At the RPBE level, W(Ti)–V(Ti) in TiN (titanium mononitride) (in the energetically most favorable arrangement on its migration route) (remark: a rival form or path lies close; not checked against measurements) shows a lowest principal elastic dipole moment (positive sign: defect expands the lattice) of -4.8 eV, a middle principal value of the elastic dipole tensor P_ij (positive = expands the crystal) of -4.6 eV and a highest principal component of the elastic dipole tensor, P_max (positive for expansion of the host) of -2.8 eV.
At the HSE06 level, Ti on In's site in zinc-blende InP (space group F-43m) (in its lowest form at each charge) shows an algebraically smallest eigenvalue of P_ij, the elastic dipole tensor, in the 0 charge state (positive if the crystal expands) of -2.7 eV, a median of the three elastic dipole tensor eigenvalues for the defect with charge 0 (positive when the crystal tends to expand) of -2.7 eV and an elastic dipole tensor, max. principal value (q = 0, > 0 for expansion) of -1.6 eV.
At the RPBE level, Al(Cu)–V(Cu) in Cu (copper) (in the energetically most favorable arrangement on its migration route) (remark: a rival form or path lies close; the same calculation in PBEsol missed its lab check) shows a lowest principal elastic dipole moment (positive sign: defect expands the lattice) of -1.7 eV, a middle principal value of the elastic dipole tensor P_ij (positive = expands the crystal) of -1.7 eV and a highest principal component of the elastic dipole tensor, P_max (positive for expansion of the host) of -1.2 eV.
At the r²SCAN level, interstitial Pt in diamond cubic Si (space group Fd-3m) (in its lowest form at each charge) shows a lowest eigenvalue of the elastic dipole tensor in charge state +1, with the Fermi level at the VBM (positive for lattice expansion) of 6.1 eV, a middle principal elastic dipole moment at charge +1, Fermi level at VBM (sign convention: positive expands the crystal) of 9.5 eV and a largest principal value of the elastic dipole tensor in charge state +1 with the Fermi level at the VBM (positive for lattice expansion) of 11.6 eV.
According to DD-r²SCAN, La(Hf)–H(i) in ordered Hf0.5Zr0.5O2 (space group Pc, monoclinic) (chemically ordered alloy, most stable configuration at every charge state) (remark: not checked against measurements) has a lowest eigenvalue of the elastic dipole tensor in charge state -2, with the Fermi level at the VBM (positive for lattice expansion) of 15.7 eV, a middle principal elastic dipole moment at charge -2, Fermi level at VBM (sign convention: positive expands the crystal) of 20.4 eV and a largest principal value of the elastic dipole tensor in charge state -2 with the Fermi level at the VBM (positive for lattice expansion) of 34.5 eV.
At the r²SCAN level, B(C)–Si(C) in C (carbon) (space group Fd-3m, cubic) (most stable configuration of each charge state) shows an algebraically smallest eigenvalue of P_ij, the elastic dipole tensor, in the 0 charge state (positive if the crystal expands) of 22.5 eV, a median of the three elastic dipole tensor eigenvalues for the defect with charge 0 (positive when the crystal tends to expand) of 33.0 eV and an elastic dipole tensor, max. principal value (q = 0, > 0 for expansion) of 33.0 eV.
According to HSE06, F(O)–H(i) in α-beryllia (most stable configuration of each charge state) (remark: not checked against measurements) has a lowest eigenvalue of the elastic dipole tensor in charge state -2, with the Fermi level at the VBM (positive for lattice expansion) of 16.3 eV, a middle principal elastic dipole moment at charge -2, Fermi level at VBM (sign convention: positive expands the crystal) of 18.2 eV and a largest principal value of the elastic dipole tensor in charge state -2 with the Fermi level at the VBM (positive for lattice expansion) of 30.8 eV.
At the r²SCAN level, Si(Hf)–V(O) in monoclinic hafnium dioxide (space group P2_1/c, monoclinic) (most stable configuration of each charge state) (remark: not checked against measurements) shows an algebraically smallest eigenvalue of P_ij, the elastic dipole tensor, in the 0 charge state (positive if the crystal expands) of -0.2 eV, a median of the three elastic dipole tensor eigenvalues for the defect with charge 0 (positive when the crystal tends to expand) of 2.6 eV and an elastic dipole tensor, max. principal value (q = 0, > 0 for expansion) of 5.9 eV.
According to DD-r²SCAN, B(Mg)–B(Mg) in MgO (magnesia) (most stable configuration of each charge state) (remark: not checked against measurements) has a lowest eigenvalue of the elastic dipole tensor in charge state +2, with the Fermi level at the VBM (positive for lattice expansion) of -0.4 eV, a middle principal elastic dipole moment at charge +2, Fermi level at VBM (sign convention: positive expands the crystal) of 4.7 eV and a largest principal value of the elastic dipole tensor in charge state +2 with the Fermi level at the VBM (positive for lattice expansion) of 14.7 eV.
According to r²SCAN, the point defect Co(Ga) in GaP (gallium(III) phosphide) (most stable configuration of each charge state) (remark: not checked against measurements) has an algebraically smallest eigenvalue of P_ij, the elastic dipole tensor, in the 0 charge state (positive if the crystal expands) of -7.0 eV, a median of the three elastic dipole tensor eigenvalues for the defect with charge 0 (positive when the crystal tends to expand) of -2.0 eV and an elastic dipole tensor, max. principal value (q = 0, > 0 for expansion) of -2.0 eV.
At the HSE06 level, P(Si)–F(i) in 4H-carborundum (space group P6_3mc, hexagonal) (most stable configuration of each charge state) (remark: the pair may not be bound; not checked against measurements) shows a lowest eigenvalue of the elastic dipole tensor in charge state +2, with the Fermi level at the VBM (positive for lattice expansion) of 5.2 eV, a middle principal elastic dipole moment at charge +2, Fermi level at VBM (sign convention: positive expands the crystal) of 5.6 eV and a largest principal value of the elastic dipole tensor in charge state +2 with the Fermi level at the VBM (positive for lattice expansion) of 22.0 eV.
At the HSE06 level, Ga-site Tc in InGaZnO4 (indium gallium zinc oxide) (space group P2/m, No. 10) (cation-ordered structure, lowest-energy configuration for each charge state) (remark: the supercell may bias an open shell's anisotropy; not checked against measurements) shows a lowest eigenvalue of the elastic dipole tensor in charge state +1, with the Fermi level at the VBM (positive for lattice expansion) of 3.1 eV, a middle principal elastic dipole moment at charge +1, Fermi level at VBM (sign convention: positive expands the crystal) of 8.2 eV and a largest principal value of the elastic dipole tensor in charge state +1 with the Fermi level at the VBM (positive for lattice expansion) of 10.0 eV.
According to HSE06, the point defect Sb(Zn) in ZnO (zinc(II) oxide) (most stable configuration of each charge state) (remark: not checked against measurements) has a lowest eigenvalue of the elastic dipole tensor in charge state +1, with the Fermi level at the VBM (positive for lattice expansion) of 7.2 eV, a middle principal elastic dipole moment at charge +1, Fermi level at VBM (sign convention: positive expands the crystal) of 11.8 eV and a largest principal value of the elastic dipole tensor in charge state +1 with the Fermi level at the VBM (positive for lattice expansion) of 12.3 eV.
At the r²SCAN level, interstitial C in α-quartz GeO2 (space group P3121) (in the lowest form on its migration path) (remark: a rival form or path lies close; not checked against measurements) shows an algebraically smallest eigenvalue of P_ij, the elastic dipole tensor, in the 0 charge state (positive if the crystal expands) of 0.7 eV, a median of the three elastic dipole tensor eigenvalues for the defect with charge 0 (positive when the crystal tends to expand) of 5.4 eV and an elastic dipole tensor, max. principal value (q = 0, > 0 for expansion) of 7.6 eV.
According to DD-r²SCAN, the point defect Zn(Si) in alpha-quartz silicon dioxide (space group P3_221, trigonal) (most stable configuration of each charge state) (remark: depends on the cell's size; not checked against measurements) has an algebraically smallest eigenvalue of P_ij, the elastic dipole tensor, in the 0 charge state (positive if the crystal expands) of -12.1 eV, a median of the three elastic dipole tensor eigenvalues for the defect with charge 0 (positive when the crystal tends to expand) of 7.9 eV and an elastic dipole tensor, max. principal value (q = 0, > 0 for expansion) of 17.9 eV.
According to DD-r²SCAN, the point defect Al(i) in AlN (aluminium nitride) (most stable configuration of each charge state) (remark: not checked against measurements) has a lowest eigenvalue of the elastic dipole tensor in charge state +1, with the Fermi level at the VBM (positive for lattice expansion) of 7.6 eV, a middle principal elastic dipole moment at charge +1, Fermi level at VBM (sign convention: positive expands the crystal) of 16.1 eV and a largest principal value of the elastic dipole tensor in charge state +1 with the Fermi level at the VBM (positive for lattice expansion) of 43.7 eV.
At the r²SCAN level, the point defect Be(i) in GaN (gallium(III) nitride) (most stable configuration of each charge state) (remark: not checked against measurements) shows a lowest eigenvalue of the elastic dipole tensor in charge state +2, with the Fermi level at the VBM (positive for lattice expansion) of 9.2 eV, a middle principal elastic dipole moment at charge +2, Fermi level at VBM (sign convention: positive expands the crystal) of 9.3 eV and a largest principal value of the elastic dipole tensor in charge state +2 with the Fermi level at the VBM (positive for lattice expansion) of 9.3 eV.
At the HSE06 level, Cl on O's site in alpha-Al2O3 (space group R-3c) (in its lowest form at each charge) (remark: not checked against measurements) shows a lowest eigenvalue of the elastic dipole tensor in charge state +1, with the Fermi level at the VBM (positive for lattice expansion) of 10.7 eV, a middle principal elastic dipole moment at charge +1, Fermi level at VBM (sign convention: positive expands the crystal) of 15.8 eV and a largest principal value of the elastic dipole tensor in charge state +1 with the Fermi level at the VBM (positive for lattice expansion) of 28.3 eV.
At the DD-r²SCAN level, Mg on Si's site next to interstitial O in β-Si3N4 (space group P63/m) (in its lowest form at each charge) (remark: not checked against measurements) shows a lowest eigenvalue of the elastic dipole tensor in charge state -2, with the Fermi level at the VBM (positive for lattice expansion) of 7.1 eV, a middle principal elastic dipole moment at charge -2, Fermi level at VBM (sign convention: positive expands the crystal) of 20.9 eV and a largest principal value of the elastic dipole tensor in charge state -2 with the Fermi level at the VBM (positive for lattice expansion) of 27.8 eV.
According to HSEsol, In on Sn's site next to interstitial H in rutile SnO2 (space group P42/mnm) (in its lowest form at each charge) (remark: the supercell may bias an open shell's anisotropy; not checked against measurements) has a lowest eigenvalue of the elastic dipole tensor in charge state +1, with the Fermi level at the VBM (positive for lattice expansion) of 1.0 eV, a middle principal elastic dipole moment at charge +1, Fermi level at VBM (sign convention: positive expands the crystal) of 10.0 eV and a largest principal value of the elastic dipole tensor in charge state +1 with the Fermi level at the VBM (positive for lattice expansion) of 17.0 eV.
At the DD-r²SCAN level, B(Si)–H(i) in hafnon (hafnium orthosilicate) (most stable configuration of each charge state) (remark: not checked against measurements) shows an algebraically smallest eigenvalue of P_ij, the elastic dipole tensor, in the 0 charge state (positive if the crystal expands) of -10.1 eV, a median of the three elastic dipole tensor eigenvalues for the defect with charge 0 (positive when the crystal tends to expand) of -6.4 eV and an elastic dipole tensor, max. principal value (q = 0, > 0 for expansion) of 3.7 eV.
According to PBEsol, the point defect Br(i) in monoclinic gallia (in the energetically most favorable arrangement on its migration route) (remark: not checked against measurements) has a lowest eigenvalue of the elastic dipole tensor in charge state +1, with the Fermi level at the VBM (positive for lattice expansion) of 17.8 eV, a middle principal elastic dipole moment at charge +1, Fermi level at VBM (sign convention: positive expands the crystal) of 19.6 eV and a largest principal value of the elastic dipole tensor in charge state +1 with the Fermi level at the VBM (positive for lattice expansion) of 38.6 eV.
At the HSE06 level, Si on La's site in hexagonal La2O3 (space group P-3m1) (in its lowest form at each charge) (remark: not checked against measurements) shows a lowest eigenvalue of the elastic dipole tensor in charge state -1, with the Fermi level at the VBM (positive for lattice expansion) of 1.7 eV, a middle principal elastic dipole moment at charge -1, Fermi level at VBM (sign convention: positive expands the crystal) of 3.4 eV and a largest principal value of the elastic dipole tensor in charge state -1 with the Fermi level at the VBM (positive for lattice expansion) of 8.6 eV.
At the DD-r²SCAN level, vanadium at an interstitial site in zinc-blende Si0.5Ge0.5 (chemically ordered alloy, most stable configuration at every charge state) (remark: the spin is unsure; not checked against measurements) shows an algebraically smallest eigenvalue of P_ij, the elastic dipole tensor, in the 0 charge state (positive if the crystal expands) of 1.5 eV, a median of the three elastic dipole tensor eigenvalues for the defect with charge 0 (positive when the crystal tends to expand) of 1.5 eV and an elastic dipole tensor, max. principal value (q = 0, > 0 for expansion) of 3.6 eV.
According to HSE06, the point defect Al(Sc) in C-type scandium(III) oxide (most stable configuration of each charge state) (remark: the supercell may bias an open shell's anisotropy; not checked against measurements) has a lowest eigenvalue of the elastic dipole tensor in charge state +1, with the Fermi level at the VBM (positive for lattice expansion) of -8.6 eV, a middle principal elastic dipole moment at charge +1, Fermi level at VBM (sign convention: positive expands the crystal) of -7.1 eV and a largest principal value of the elastic dipole tensor in charge state +1 with the Fermi level at the VBM (positive for lattice expansion) of -4.7 eV.
According to DD-r²SCAN, Cl on O's site next to interstitial O in monoclinic ZrO2 (space group P21/c) (in its lowest form at each charge) (remark: the supercell may bias an open shell's anisotropy; not checked against measurements) has a lowest eigenvalue of the elastic dipole tensor in charge state -2, with the Fermi level at the VBM (positive for lattice expansion) of 9.3 eV, a middle principal elastic dipole moment at charge -2, Fermi level at VBM (sign convention: positive expands the crystal) of 14.0 eV and a largest principal value of the elastic dipole tensor in charge state -2 with the Fermi level at the VBM (positive for lattice expansion) of 21.2 eV.
At the RPBE level, the point defect Nb(Ru) in Ru (ruthenium metal) (remark: the same calculation in PBEsol missed its lab check) shows a lowest principal elastic dipole moment (positive sign: defect expands the lattice) of 6.9 eV, a middle principal value of the elastic dipole tensor P_ij (positive = expands the crystal) of 6.9 eV and a highest principal component of the elastic dipole tensor, P_max (positive for expansion of the host) of 8.7 eV.
According to r²SCAN, the point defect Au(In) in bixbyite indium sesquioxide (most stable configuration of each charge state) (remark: not checked against measurements) has an algebraically smallest eigenvalue of P_ij, the elastic dipole tensor, in the 0 charge state (positive if the crystal expands) of -2.4 eV, a median of the three elastic dipole tensor eigenvalues for the defect with charge 0 (positive when the crystal tends to expand) of 4.0 eV and an elastic dipole tensor, max. principal value (q = 0, > 0 for expansion) of 6.7 eV.
According to r²SCAN, the point defect Pd(Sc) in L12 scandium trialuminide (remark: not checked against measurements) has a lowest principal elastic dipole moment (positive sign: defect expands the lattice) of -1.9 eV, a middle principal value of the elastic dipole tensor P_ij (positive = expands the crystal) of -1.9 eV and a highest principal component of the elastic dipole tensor, P_max (positive for expansion of the host) of 1.3 eV.